{"formula": "SrY3Te4", "sg": "P63mc", "xc": "r²SCAN+rVV10", "mean atomic volume [Å3/atom]": 30.8}
{"formula": "PbThTeO₆", "sg": "P2₁2₁2₁", "xc": "DFT (r2SCAN)", "modulus of rigidity [GPa]": 46, "Young's modulus E [GPa]": 122}
{"formula": "SrAg₂SiS₄", "sg": "I4̄2m", "xc": "DFT (r2SCAN)", "theoretical density [g/cc]": 4.35, "ΔE vs. competing phases [meV atom⁻¹]": -13, "atomization energy per atom [eV/atom]": 4.02, "measured": "density 4.379 g/cm³ (tetragonal, X-ray density)"}
{"formula": "Gd2Au4O9", "sg": "P42/mnm", "xc": "DFT (r2SCAN)", "bulk modulus B0 [GPa]": 92}
{"formula": "Na₃W₂O₇", "sg": "Cmc2₁", "case": "(100) surface", "xc": "r²SCAN+rVV10", "γ_surf [J m-2]": 0.55}
{"formula": "Hf₆CN", "sg": "P3̄1c", "case": "(21̄1̄2) surface", "xc": "DFT (r2SCAN)", "γ_surf [J m-2]": 2.13}
{"formula": "Ti₃B₂N₂", "sg": "R3̄m", "xc": "DFT (r2SCAN)", "theoretical density [g/cc]": 5.05, "atomization energy per atom [eV/atom]": 6.69, "total DOS at the Fermi energy [per eV per atom]": 0.238}
{"formula": "Hf₄Zr₆Rh₉AuSn₂Bi₈", "sg": "P4̄", "xc": "DFT (r2SCAN)", "theoretical density [g/cc]": 10.88, "ΔE vs. competing phases [meV atom⁻¹]": 19, "atomization energy per atom [eV/atom]": 5.34}
{"formula": "Ni3O4", "sg": "Cmmm", "xc": "Meep, on r²SCAN+U with the gap of HSE06", "wire-grid polarizer extinction ratio at 365 nm [dB]": 15.0, "transmittance of the wire-grid polariser at a wavelength of 365 nm [%]": 75}
{"formula": "InAlP2", "sg": "I-42d", "xc": "DFT (r2SCAN)", "electronic part of the relative permittivity at the r²SCAN level": 8.33}
{"formula": "Co₃Mn₇O₁₁", "sg": "P2₁", "xc": "r²SCAN+U", "calculated smallest valence-to-conduction band separation at the same k-point [eV]": 1.13}
{"formula": "CrMoF6", "sg": "R-3", "xc": "r²SCAN+U+rVV10", "calculated smallest valence-to-conduction band separation at the same k-point [eV]": 3.86, "calculated band gap with SOC [eV]": 3.06}
{"formula": "Y₃O₂Cl", "sg": "P6₃/mmc", "xc": "DFT (r2SCAN)", "theoretical density [g/cc]": 5.52, "ΔE vs. competing phases [meV atom⁻¹]": 305, "atomization energy per atom [eV/atom]": 5.71, "total DOS at the Fermi energy [per eV per atom]": 0.14}
{"formula": "HgZnGeS₄", "sg": "I4̄", "case": "(001) surface, a different cut", "xc": "r²SCAN+rVV10", "γ_surf [J m-2]": 0.62}
{"formula": "Pt₄HgZn₃", "sg": "P4/mmm", "xc": "DFT (r2SCAN)", "intrinsic resistivity at 300 K [μΩ·cm]": 4.1}
{"formula": "CsK₂As", "sg": "Fm3̄m", "xc": "HSE06 with spin-orbit coupling where it matters, averaged at 300 K", "average effective mass of holes with the HSE06 hybrid functional [m_e]": 1.08}